First-principles data

At the r²SCAN level, fcc Al Σ7 (321)[-111] symmetric tilt GB with Pb substituted for Al (one Pb atom per 0.30 nm² of boundary, pulled along its normal at 0 K with the lateral lattice held, 52-site bicrystal 4.9 Å across at its narrowest with boundaries 14 Å apart, strain counted from the clean bicrystal's length, tension positive) (remark: a rearranged structure's, as it has already given way in part) shows a normal stress (at 9% strain) of 3.1 GPa, a normal stress (at 12% strain) of 5.1 GPa, a normal stress (at 15% strain) of 6.3 GPa, a normal stress (at 15.75% strain) of 4.6 GPa, a normal stress (at 16.5% strain) of 4.8 GPa and a normal stress (at 18% strain) of 5.1 GPa.
At the PBEsol level, the (103)[010] symmetric tilt grain boundary in C11b MoSi2 (pulled along its normal at 0 K with the lateral lattice held, 36-site bicrystal 3.2 Å across at its narrowest with boundaries 12 Å apart, 450 eV cutoff, strain counted from the clean bicrystal's length, tension positive) (remark: not fully relaxed) shows a normal stress (at 15% strain) of 21.3 GPa.
At the r²SCAN level, a perfect crystal of CsCl-type NiAl (pulled normal to (112) at 0 K with the lateral lattice held and no shear, in its smallest cell, which allows no slip, tension positive) shows a normal stress (at 18% strain) of 28.2 GPa, a normal stress (at 21% strain) of 29.3 GPa, a normal stress (at 24% strain) of 29.7 GPa, a normal stress (at 25.5% strain) of 29.7 GPa, a normal stress (at 26.25% strain) of 29.7 GPa and a normal stress (at 27% strain) of 29.6 GPa.
At the PBEsol level, Ag substituting for Cu at the Σ5 (210)[001] symmetric tilt grain boundary in fcc Cu (one Ag atom per 0.14 nm² of boundary, pulled along its normal at 0 K with the lateral lattice held, 30-site bicrystal 3.6 Å across at its narrowest with boundaries 12 Å apart, strain counted from the clean bicrystal's length, tension positive) shows a normal stress (at 18% strain) of 17.5 GPa and a normal stress (at 19.5% strain) of 17.6 GPa.
At the PBEsol level, a perfect crystal of bcc Mo (pulled normal to (332) at 0 K with the lateral lattice held and no shear, in its smallest cell, which allows no slip, tension positive) shows a normal stress (at 18% strain) of 39.7 GPa, a normal stress (at 21% strain) of 42.2 GPa, a normal stress (at 24% strain) of 44.1 GPa, a normal stress (at 27% strain) of 45.5 GPa, a normal stress (at 30% strain) of 46.3 GPa and a normal stress (at 33% strain) of 46.5 GPa.